Simulation summary

compound; symmetry; system; method; remark; result
Cd2S3Zn; Imm2; Cd vacancy; r2SCAN with HSE06 band edges; further charges may be stable; "number of unpaired spins in charge state +2 0.00; number of unpaired spins in charge state -1 1; number of unpaired spins in charge state -2 0.00"
β-Al2Ca3N4; -; H at an interstitial site, at the allowed chemical potentials that minimize its formation energy; r2SCAN with HSE06 band edges; further charges may be stable; formation energy ΔEf with the Fermi level at the center of the bandgap 1.06 eV